Calculated properties

## SrAgBi in P4/nmm, (001) surface, 22.5 Å film
r2SCAN+D3(BJ) results
electron work function: 2.38 eV

## LaY2In6 in P6/mmm, (10-10) surface, 7.4 Å film
r2SCAN results
electron work function: 4.17 eV

## MgRu2Al3 in P4/mmm, (101) surface, 11.7 Å film
PBEsol results
electron work function: 3.95 eV

## V4Rh in C2/m, no. 12, (010)-oriented surface, 8.3 Å film
optB88-vdW results
electron work function: 4.72 eV

## NiAg2Cu4 in I4mm, no. 107, (100)-oriented surface, 6.9 Å film
PBEsol results
remark: doubtful: the cells may differ in a second way, such as a distortion that only some of them made, so their differences needn't come from the stated change
electron work function: 4.41 eV

## Co in P6/mmm, no. 191, (0001)-oriented surface, 10.4 Å film
TASK results
electron work function: 3.70 eV
experiment: Co (P63/mmc): work function = 5.2 eV (single crystal, (0001) face, angle-resolved photoemission)

## NaNiO2 in Pmmn, no. 59, (010)-oriented surface, 11.3 Å film
HSE06 results
remark: doubtful: a missing or small moment may come from starting with too little spin, or none
electron work function: 4.72 eV

## Hf2ZnC in Cmcm, no. 63, (001)-oriented surface, 6.7 Å film
vdW-DF3-opt1 results
electron work function: 4.21 eV

## Zr2CoGe in P21/m, no. 11, (001)-oriented surface, 13.7 Å film
HISS results
electron work function: 2.84 eV

## TaPd3 in Pmmn, (100) surface, 6.8 Å film
HISS results
electron work function: 4.78 eV

## PtAu4 in I4/m, no. 87, (101)-oriented surface, 6.9 Å film
r2SCAN+SOC results
electron work function: 5.26 eV

## orthorhombic Cu2GeSe3 in Imm2, no. 44, (010)-oriented surface, 5.8 Å film
LDA results
electron work function: 5.11 eV

## Mg2Pt in I4/mcm, no. 140, (101)-oriented surface, 18.9 Å film
PBEsol results
electron work function: 3.90 eV

## La2Cr2CSi2 in I4/mmm, no. 139, (100)-oriented surface, 9.9 Å film
HSE06 results
electron work function: 3.00 eV

## Pb4CdS5 in Immm, no. 71, (100)-oriented surface, 6.1 Å film
r2SCAN results
electron work function: 4.51 eV

## Fe2Co2PtNi in P-3m1, (10-10) surface, 14.0 Å film
LDA results
electron work function: 4.33 eV